Computed values

* gas-phase reaction Al(guan)3 → Al(guan)2 + guan, guan: N,N'-diisopropyl-2-dimethylamidoguanidinato: PBE0-D3(BJ) shortest Al–N bond distance to the departing ligand in the reactant 2.018 Å, longest Al-N bond length to the leaving ligand in the reactant 2.021 Å, Σ(Wiberg-Mayer bond orders) to the leaving ligand 0.88, QTAIM charge of the leaving ligand in the reactant -0.84 e, non-ZPE-corrected dissociation energy to fragments in their unrelaxed geometries 530 kJ mol⁻¹